Calculations on Fe₄CoNi [C2/m, monoclinic] with r²SCAN yield a B0 of 187 GPa.
Calculations on C₆H₅N₅ [P-1, triclinic] with HSE yield a theoretical bandgap energy of 4.84 eV.
Calculations on Mg₃HfIr₄ [P4/mmm, tetragonal] with r²SCAN yield a B0 of 177 GPa.
With r²SCAN, we obtain for Cs₃NaOs₂O₉ [P6₃/mmc, hexagonal] a m*h,∥c of 3.8 m₀.